Computed values

ωB97M-V/SMD//B3LYP-D4 predicts that HF-mediated Si–O bond scission in the SiO2 model cluster Si(OH)3-OSi(OH)3 in water (4 further explicit waters, etchant at 1 mol/L, associative path) (remark: this method missed its lab check) has a reactant complex (RC) electronic energy relative to infinitely separated reactants of -65.6 kJ/mol, an electronic energy ΔE of the first TS (formation of the silicon-fluorine bond) with the isolated reactants as zero of -27.8 kJ/mol, an electronic energy of formation of the first intermediate (adduct) from the isolated reactants of -55.9 kJ/mol, a relative electronic energy of TS2 (H transfer, separated reactants as zero) of -46.8 kJ/mol, an electronic energy of the adduct intermediate IM2 with respect to the separated reactants of -50.9 kJ/mol and a relative electronic energy of TS3 (Si-O scission, separated reactants set to zero) of -43.9 kJ/mol. DFT-PBEsol gives an isolated iridium adatom on the (111) surface of silver subjected to 3% tensile biaxial strain (remark: not checked against measurements; functionals disagree on its spin) an Ed (hopping, easiest direction) of 0.072 eV. RPBE + transition-state theory with a kT/h prefactor gives near-interface trivalent silicon (two Si back bonds, one O back bond), HfSiO4 on Si(001) (0.7 Å into the Si from interface 1, the upper (001) face of Si against HfSiO4, total charge 0, reaction: Si-H + HCl → Si-Cl + H2) (remark: one path at one site in one model; not checked against measurements) a log10 of the ZPE-corrected forward rate constant in s⁻¹ at 125 °C of 6.1 and a log10 of the ZPE-corrected forward rate constant in s⁻¹ at 400 °C of 9.1. DFT (r2SCAN) gives an In atom (bonded to 5 O and 1 H; to 6 O without the defect; 2.17 Å from the defect) at interstitial H (charge -1; as H on metal; nearest metals Zn at 1.7 Å, Ga at 2.0 Å, In at 2.2 Å, In at 2.3 Å and Zn at 2.9 Å) in amorphous In-Ga-Zn-O (In:Ga:Zn = 2:3:1) (remark: not checked against measurements; a learned potential made the glass; usually not the lowest form at this charge; without the cell's charged background, about 0.2 eV higher per unit of positive charge; with the core hole its sign may differ) an In 1s XPS binding energy shift (initial-state approximation) referenced to the mean of all In sites in the defect-free film of 0.28 eV and an initial-state In 1s core-level shift (CLS) from the same atom's binding energy in the pristine structure of 0.26 eV. rev-vdW-DF2 predicts that an ordered monolayer of the silanetriol C6H3F5O3Si (O-H* + R-Si(OH)3 → O-Si(OH)2R* + H2O, R = pentafluorophenyl) on (0001)-oriented alpha-quartz SiO2 substrate with 9.7 geminal surface hydroxyls per nm² (2.44 molecules per nm², 1 per cell) (remark: this kind of calculation missed its lab check; such changes were mostly too negative; the silanes aren't cross-linked) has a ΔΦ (vacuum level shift, no band bending) of 0.10 eV. CCSD(T)//ωB97X-D3(BJ) gives the gas-phase dissociation AlMe(NiPr2) → AlMe + NiPr2 (remark: not checked against measurements) a D_0 of 2.31 eV. PW6B95-D3(BJ)//ωB97X-D3(BJ) gives the reactant complex of the gas-phase oxidative addition Ir(C2H4)(acac) + CH3OH → IrH(C2H4)(CH3O)(acac) (singlet; acac: acetylacetonate) (remark: not checked against measurements) a ΔH_298 with respect to the isolated reactants of -116.8 kJ/mol. CCSD(T)//ωB97X-D3(BJ) predicts that the gas-phase dissociation SiCl3(OiPr) → SiCl2(OiPr) + Cl (remark: not checked against measurements) has a D_0 of 4.84 eV. r²SCAN with a full core hole gives an O atom (neighbours Zn at 1.87 Å (which has 4 O), Zn at 1.89 Å (4 O), Zn at 1.90 Å (4 O)) in amorphous gallium zinc oxide with an atomic Ga:Zn ratio of 1:5 (defect-free, quenched sample 3, 1 eV broadening, energy scale calibrated to ZnO's measured peak) (remark: not checked against measurements; a learned potential made the glass) a σ_peak (O K-edge absorption, 1st of 3 peaks) of 1.08 Mb, a σ_peak (O K-edge, 2nd of 3 peaks) of 0.45 Mb and an O K-edge absorption cross section at the 3rd of 3 peaks of 0.48 Mb. DFT (r2SCAN) gives oxygen-vacancy–selenium complex near the interface of an amorphous Al2O3 film on amorphous InGaZnO4 (0.2 Å into the amorphous InGaZnO4 from interface 1) (remark: one site in one model; a lower structure may be missing; its depth differs with its charge; not checked against measurements) a selenium binding energy (positive when bound, relative to the free atom) for a charge-conserving reaction at q = +2 of 1.60 eV. LAK on r²SCAN geometries predicts that a Ga atom (bonded to 5 O; to 6 O without the defect; 3.30 Å from the defect) at interstitial H (charge +1; as a hydroxyl; nearest metals Ga at 2.3 Å, Ga at 2.5 Å, In at 2.7 Å, In at 2.8 Å and Ga at 3.3 Å) in amorphous indium gallium oxide with an atomic In:Ga ratio of 1:1 (remark: such values missed their lab check; a learned potential made the glass; includes a lasting rearrangement of the glass; the sign means little, as η is near 1) has a C_Q(⁷¹Ga) of -20.4 MHz. r²SCAN ΔSCF on r²SCAN+rVV10 geometries predicts that a surface Rh atom (bonded to 9 Rh, and to Ti of the adsorbate; 0.1 Å above the adsorbate-free surface's top heavy atom) beside reacted TiI4 (split into I3Ti (on Rh) and I (on Rh)) on bare Rh(111) (coverage 1.01 per nm²) (remark: its lab check passed, but had no case like this; other products may be lower) has a Rh 3d5/2 core-level binding energy (CLBE, Fermi-level reference, aligned to one measured peak) of 307.11 eV, a Rh 3d5/2 CLS relative to the substrate component of -0.11 eV, a Rh 3d5/2 core-level shift excluding final-state screening, relative to the same line of the substrate of -0.47 eV and a final-state component of the Rh 3d5/2 CLS (referenced to the substrate line) of 0.36 eV. G0W0@ωB97X-D3(BJ)//ωB97X-D3(BJ) gives gaseous In(O2CH)3 (name: tris(formato)indium) a binding energy of occupied level 1, counted from the highest, with levels of like energy grouped of 11.6 eV. hybrid DFT (HSE06) gives a pair of C-on-S defects facing each other across a suspended 2H-WS2 monolayer (remark: such values missed their lab check) a trap level Et − Ev (-1/-2) of 2.17 eV, a trap depth Ec − Et (-1/-2) of 0.19 eV and a (-1/-2) transition level referenced to vacuum of -3.94 eV. r²SCAN+rVV10 predicts that an orthorhombic (Pca2_1) ZrO2(001) ferroelectric capacitor with Ti-terminated TiN(111) electrodes at zero bias (8 cation planes thick, rock-salt TiN strained to fit the film, abrupt single-domain model, polarization counted from cubic fluorite, with 1/2 H added for each outermost cation at its top interface) (remark: not checked against measurements; a band edge is near the Fermi level in r2SCAN+rVV10, so carriers may spill into the film; electrons in the film probably pin an interface's barrier) has a ΔΦBn (mean of top and bottom interfaces, up minus down polarization) of 0.29 eV. DFT-PBEsol gives interstitial nitrogen in the Σ5 (210)[001] symmetrical tilt grain boundary of face-centred cubic Cu (one N atom per 0.14 nm² of boundary, pulled along its normal at 0 K with the lateral lattice held, 30-site bicrystal 3.6 Å across at its narrowest with boundaries 12 Å apart) (remark: not checked against measurements; a rearranged structure's, as it gave way in part first, so it may depend much on the loading steps; usually a few % past an instability) a σ_ideal (peak normal tensile stress) of 17.7 GPa. rev-vdW-DF2 gives atomic F on the Al-terminated θ-CuAl2(001) surface (1.4 F atoms/nm², most stable site) (remark: this method missed its lab check on pure metals; not fully relaxed) an energy of HF(g) → adsorbed F + ½ H2(g), negative if exothermic of -1.77 eV. DD-PBE0 on HSE06 geometries predicts that the complex formed by a Ta dopant on a Hf site and a N dopant on an O site in m-hafnium dioxide (charge -1, spin 1/2, on the O site with 4 Hf at a mean 2.20 Å, about C1 symmetry) has a summed spin population Σρ(Hf) of 0.10 electrons, a summed spin population Σρ(N) of 0.03 electrons, a summed spin population Σρ(O) of 0.23 electrons and a summed spin population Σρ(Ta) of 0.64 electrons. r²SCAN+rVV10 predicts that a reconstructed hydroxylated tetragonal SrTiO3(001), SrO-terminated, with OH bridging two Sr and lattice OH, after adsorbing 0.8 HCl per nm² (1.21 nm² cell) (remark: a rebuilt layer, which a real surface needn't reach; from a provisional projection) has a ⟨ICOHP⟩ of Cl–Sr bonds, added Cl bound to 2 Sr of -0.90 eV and an ICOBI-derived mean bond order of Cl–Sr bonds formed by added Cl having 2 Sr in the first coordination shell of 0.13. HSE06-D3(BJ)//r²SCAN+rVV10 predicts that the reaction AlCl3(g) → AlCl2* + Cl* (dissociative adsorption; AlCl2 goes to the C atom and Cl to the Si atom) at two bonded surface atoms (bare Si and bare C) on otherwise hydrogen-terminated 4H-SiC(11-20) surface (1.07 nm² cell) (remark: its k-points omit Γ, so the gap may be too wide; the saddle covers only a later part of the step) has a calculated thin-slab band gap with surface states for the activated complex of 4.43 eV. PBE0-D3(BJ)//ωB97X-D3(BJ) gives the protolytic elimination of HCl from AlCl3 + HBr to form AlBrCl2 in the gas phase (remark: the same calculation in ωB97M-V missed its lab check on activation energies; the saddle lies below the separated products) a ΔH‡(298 K) relative to separated reactants on the singlet surface of -28.4 kJ/mol. DD-PBE0 on HSE06 geometries predicts that the complex formed by H at an interstitial site and a Zn dopant on a Ga site in beta-gallia (charge +1, spin 1/2, on the Ga site with 4 O at a mean 1.84 Å, about C1 symmetry, nucleus: Zn with 4 O at 1.84 to 2.04 Å, part of the defect, 2.01 Å from the atom with the most spin) has a ⁶⁷Zn quadrupolar coupling constant CQ of -37.5 MHz and a spin density integrated over the atom's Voronoi cell of 0.003 electrons. DFT (r2SCAN) gives an O atom (bonded to 1 Ga and 3 Zn at 1.86 to 2.04 Å) in amorphous gallium zinc oxide with an atomic Ga:Zn ratio of 1:1 (defect-free, quenched sample 8) (remark: such values missed their lab check; a learned potential made the glass) a C_Q (e²qQ/h) of ¹⁷O of -2.87 MHz and an EFG asymmetry parameter η of 0.51. harmonic transition-state theory on optB88-vdW//rev-vdW-DF2 predicts that CH3CH2I* → CH3CHI* + H* on Cp-precovered Mo(110) (2.3 Cp/nm²) (1.75 nm² cell) (remark: the same calculation in rev-vdW-DF2 missed its lab check on clean surfaces' barriers; only an estimate, as no saddle converged; may be too fast, as any rise to the separated fragments isn't counted; a reactant or product has no intact minimum; further bonds break past the saddle) has a log10 k_fwd (s⁻¹) at 200 °C of 9.3, a log10 k_fwd (s⁻¹) at 300 °C of 9.8 and a log10 k_fwd (s⁻¹) at 400 °C of 10.2.